At the r2SCAN+rVV10 level, ZnGeBr2F2 in C2, #5 shows a density of 3.85 g/cm³ and a cohesive energy of 3.29 eV/atom.
At the r2SCAN+rVV10 level, cesium nickel phosphide (Cs2NiP2) in Cmcm, #63 shows a volume of 29.1 Å³/atom.
According to an independent-particle absorption spectrum (r2SCAN, shifted to HSE06's gap), K2TeCl4 in I4/mmm, #139 has an electronic permittivity by independent particles of 3.39, a Abbe number of 17.7, a spread of the onset of absorption between polarisations of 0.30 eV and a calculated height of the onset of absorption above the band gap of 0.28 eV.
According to r2SCAN+rVV10, Te3O5F2 in P21, #4 has a volume of 15.5 Å³/atom.
At the derived from HSE06 and from r2SCAN's bands with HSE06's correction to the gap (with spin-orbit coupling) level, Al2AgAsSe2 in I-4m2, #119 (temperature: 300, carriers: holes, doping: 19) shows a calculated band gap with spin-orbit coupling of 1.84 eV.
According to DFT (r2SCAN), marcasite-type OsTe2 has a net magnetic moment of 0.00 μB/atom.
According to r2SCAN+rVV10, for the best-conducting or the mean polarisation, Ca2HgN in R-3m has a photon energy at which transitions between bands give an ε2 of 1 for the best-conducting or the mean polarisation of 0.45 eV and an energy of the lowest plasmon for the best-conducting or the mean polarisation of 1.84 eV.
At the anisotropic Eliashberg theory in PBEsol level, lead thorium selenide (PbThSe) in P4/nmm, #129 shows a superconducting temperature by anisotropic Eliashberg theory of 0.0 K.
At the DFT (r2SCAN) level, strontium bismuth vanadium oxide (Sr2BiVO6) in Cmc21, #36 shows a formation energy of -2.68 eV/atom.
At the DFT (r2SCAN) level, skutterudite Ru4LaP12 shows a net magnetic moment of 0.00 μB/atom.
At the DFT (r2SCAN) level, AgInSiTe4 in I-4 shows a formation energy of -0.26 eV/atom.
At the DFT (r2SCAN) level, MgSbSe2I in C2/m, #12 shows an electronic permittivity of 8.08.
According to r2SCAN, at 300 K with vibrations, BaB2C6 in Fmm2, #42 has a volume at 300 K with vibrations by r2SCAN of 13.57 Å³ per atom.
At the DFT (r2SCAN) level, O3-RhNaO2 in R-3m, #166 shows a formation energy of -1.34 eV/atom.
At the r2SCAN+rVV10 level, thorium iridium silicide (ThIrSi) in I41md, #109 shows a volume of 20.8 Å³/atom.
At the DFT (PBEsol) level, RePt6Cu2 intermetallic in P-3m1, #164 (wavelength: 633, thickness: 10) shows a chroma C* of 2, a share of sunlight that a flat surface absorbs of 25 %, a transmittance of daylight through a film 10 nm thick of 17 %, a width of the hyperbolic range of photon energy of 0.00 eV, a contrast of the reflectance between polarisations at 633 nm of 6 points and a mean absorption of a small sphere in water from 400 to 700 nm of 12.1 μm² per μm³.
At the DFT (r2SCAN) level, Rb2TlSn3F9 in Amm2 shows an energy above competing phases of 39 meV/atom.
At the DFT (r2SCAN) level, LiMgIr2 intermetallic in Imm2, #44 shows a formation energy of -0.25 eV/atom.
At the DFT (r2SCAN) level, Ti5Ru7Sb3 in R3m shows a volume of 15.8 Å³/atom.
According to r2SCAN+rVV10, Cs2PoSe3 in Cm, #8 has a density of 5.08 g/cm³ and a cohesive energy of 2.88 eV/atom.
At the HSE06+D3 level, ScOI in P4/nmm shows a net magnetic moment of 0.00 μB/atom.
At the r2SCAN+rVV10 level, Li2CrCl6 in P312 shows a net magnetic moment of 0.22 μB/atom.
According to r2SCAN+rVV10, scandium indium chloride (ScInCl6) in R3, #146 has a volume of 26.0 Å³/atom.
At the r2SCAN+D4 level, platinum iodide (PtI2) in Pnnm, #58 shows a volume of 34.0 Å³/atom.